{"compound": "compacted amorphous SiO2", "system": "reaction Si-O + NH3 → Si-NH2 + H-O of one molecule with one Si-O bond, one bond chosen for product stability, 1.63 Å long, coordination 4 O at the attacked Si and 2 Si at the leaving O, angle at that O 138°", "method": "PBE0-D3(BJ) on r2SCAN+rVV10 geometries", "remark": "barely checked against measurements; the glass is a bond-switching model; other bonds change too; probably about 0.2 eV too low, to judge by coupled cluster on molecules; includes the molecule's move from another atom, where it may react more easily", "E_TS − E(lowest state of the molecule beside the bond) [eV]": 0.78}